## two-step (AB) thermal ALD of W on single-crystal W(110), A = WBr5, B = B2H6, doses: 10 Pa for 2 s then 100 Pa for 10 s, with 5 s purges
a mean-field microkinetic model on optB88-vdW//rev-vdW-DF2 (worse than guessing on published processes) results
remark: this model missed its lab check; no growth of W, with solid WB favoured; that may be false, as this functional puts deposition too far uphill
net W growth per cycle (100 °C): 0.00 atoms/nm²